Computed values

Compound & Symmetry & Case & Theory & Remark & Result & lab value \\
\hline
ThPtSi & I41md & - & r2SCAN & - & net magnetization 0.00 μB per atom & - \\
BiInSe3 & R3m & - & r2SCAN+rVV10 & - & ΔE$_f$ -0.55 eV/atom & - \\
Ge4 Mg3 Na6 Se12 & P2, #3 & - & r2SCAN & - & density 3.99 g/cm^3; energy relative to competing phases 21 meV per atom; atomisation energy per atom 3.32 eV/atom & - \\
TaNbB4 & P6/mmm & - & r2SCAN & - & average volume per atom 9.2 Å³ per atom & - \\
Cu3 O4 V1 & Pmn2$_1$, #31 & - & r2SCAN+U & - & ΔE$_f$ -1.31 eV/atom & - \\
In1 Mg13 Se7 Te7 & P1, #1 & - & HSEsol & - & net magnetization 0.00 μB per atom & - \\
GaAlGe5O13 & P-1 & - & G₀W₀@r2SCAN & - & offset of the lowest direct bandgap above the fundamental bandgap in one-shot GW before excitonic corrections 0.03 eV & - \\
Bi1 Mg1 Rb1 & P4/nmm, #129 & neutral missing Mg atom & r2SCAN & - & net magnetic moment of the vacancy supercell relative to the pristine supercell 0.00 Bohr magnetons & - \\
Ag2 N2 Ti3 (0001) surface & R$\bar{3}$m, #166 & - & r2SCAN & - & surface energy per unit area 0.98 J m-2 & - \\
Cu1 Hf1 Mg13 Mo4 N20 Ta1 & P2$_1$, #4 & - & r2SCAN & - & modulus of rigidity (G) 54 GPa; Young's modulus 141 GPa & - \\
Nb1 Te3 Zr2 & P$\bar{6}$2m, #189 & - & r2SCAN+rVV10 & - & B$_0$ 111 GPa & - \\
Be2 O7 Si1 Y2 & P2$_1$, #4 & - & an estimate of Ce³⁺'s light (r2SCAN+U ΔSCF and a learned potential's force constants, scaled to measurement) & - & predicted energy of the 5d–4f luminescence of Ce³⁺ 2.90 eV & - \\
In2 Sb1 Se2 (0001) surface & P$\bar{3}$m1, #164 & - & r2SCAN+rVV10 & - & ionization energy 5.05 eV & - \\
Cu1 Mg11 Ni12 O24 & P$\bar{1}$, #2 & - & r2SCAN+U & - & average volume per atom 9.2 Å³ per atom & - \\
Mo5 Os1 Si12 & C2/m, #12 & compare: mixture & RPBE against the same mixture relaxed again & - & RPBE formation energy with respect to the mixture of competing phases 57 meV per atom & - \\
I1 O1 Sc1 & P6cc, #184 & - & HSE06 & - & ΔE$_f$ -2.64 eV/atom & - \\
Al1 In2 P3 & Cc, #9 & - & HSE06 & - & calculated energy gap 2.21 eV & - \\
alpha-Bi$_2$O$_3$ & - & - & r2SCAN+U & - & modulus of rigidity (G) 30 GPa; Young's modulus 77 GPa & Bi2O3 (β (tetragonal)): Young's modulus 90 GPa (490 nm film on fused quartz, (021) oriented, nanoindentation) \\
ScAuSi & P-6m2 & - & r2SCAN & - & ΔE$_f$ -0.80 eV/atom & - \\
As1 P3 Zr5 & Cm, #8 & - & r2SCAN & - & ΔE$_f$ -1.28 eV/atom & - \\
Ga6 In1 Ni8 Ti1 (101) surface & P4/mmm, #123 & - & r2SCAN & on the TiNi4Ga3 side of (101), C next to Ti, H to Ni and Ti & E$_a$(CH$_4$(g) dissociative adsorption, r2SCAN) 0.60 eV; r2SCAN CH$_4$* dissociation barrier 0.84 eV; DFT-r2SCAN transition-state energy for bond cleavage in CH$_4$ 0.60 eV; adsorption energy ΔE$_{ads}$ of CH$_4$ dissociated into neighboring fragments, calculated with r2SCAN 0.06 eV & - \\
Pt1 Ta1 (211) surface & P4/mmm, #123 & - & r2SCAN & - & surface energy per unit area 2.76 J m-2 & - \\
Y4C3 & I-43d & (100) surface & r2SCAN+rVV10 & - & ionization energy (IE) calculated with a semilocal XC functional 3.28 eV; electron affinity χ from a semilocal functional 2.56 eV & - \\
Cu1 Na1 Se4 Y2 & Cmcm, #63 & - & r2SCAN & - & net magnetization 0.00 μB per atom & - \\
O4 Se1 Zr1 & Pnma, #62 & - & r2SCAN+rVV10 & - & ΔE$_f$ -2.30 eV/atom & - \\
Cu2 Ga1 Sr1 & R$\bar{3}$m, #166 & - & r2SCAN & - & calculated energy gap 0.00 eV & - \\
Ac1 S2 Sr1 (10$\bar{1}$4) surface & R$\bar{3}$m, #166 & - & r2SCAN & - & surface energy per unit area 0.56 J m-2 & - \\
Li2Cd2S3 & R-3m & - & HSE06+D3 & - & calculated E$_g$ (direct) 3.06 eV; calculated E$_g$^SOC 2.87 eV; density 4.64 g/cm^3; energy relative to competing phases 33 meV per atom & - \\
Be1 Hf1 Mn1 O4 & Pnma, #62 & neutral missing O atom, oxygen-rich environment & r2SCAN+U & - & defect formation energy 6.73 eV & - \\
Zn4PS2I & I-4 & - & HSE06 & - & calculated energy gap 2.70 eV & - \\
Ge6 Ir2 Ni1 & P4/mbm, #127 & - & r2SCAN & - & ΔE$_f$ -0.18 eV/atom & - \\
ordered Cd$_{0.5}$Zn$_{0.5}$Se$_{0.5}$S$_{0.5}$ & R3m, #160 & - & r2SCAN & - & net magnetization 0.00 μB per atom & - \\